Simulation summary

S1 Se1 Zn2 (F-43m); PBEsol+D3(BJ); energy relative to the R3m order -0.101 meV/atom
Co2 Cu1 (P4/mmm); PBEsol; volume 13.0 Å³ per atom